We ran MACE-MPA-0 (machine-learned potential) on Zr3VCo2 in #42 and found that its bulk modulus K is 115 GPa.